First-principles data

Formula, Space group, Theory, Lowest optical phonon at the zone centre (negative if imaginary) [cm⁻¹]
ScCuIn, #216, SevenNet-l3i5 (machine-learned potential), 121.5